Simulation summary

r²SCAN gives a (010)-oriented surface of Ag2GeSe4Sr (space group I222, orthorhombic) a surface energy γ of 0.24 J m⁻². r²SCAN gives a (010)-oriented surface of Co3Ge5Sc2 (space group Cmc21, orthorhombic) (treated as non-magnetic) a surface energy γ of 1.05 J m⁻². r²SCAN gives a (211)-oriented surface of AlFeZr (space group Amm2, orthorhombic) a surface energy γ of 2.10 J m⁻². r²SCAN+rVV10 predicts that a (130)-oriented surface of HfMoO4 (space group Cmmm, orthorhombic) has a surface energy γ of 1.54 J m⁻².